Simulation summary

Au3SnP7 [P21/m] was studied in r²SCAN, where its mass per unit volume equals 7.19 g/cm³, its E<sub>hull</sub> (compound itself excluded from the hull) equals -8 meV atom⁻¹ and its E<sub>coh</sub> per atom equals 3.52 eV/atom.

Sc<sub>2</sub>Se<sub>2</sub>S [Fddd] was studied in r2SCAN+rVV10, where its mass per unit volume equals 4.07 g/cm³, its E<sub>hull</sub> (compound itself excluded from the hull) equals 4 meV atom⁻¹ and its E<sub>coh</sub> per atom equals 5.43 eV/atom.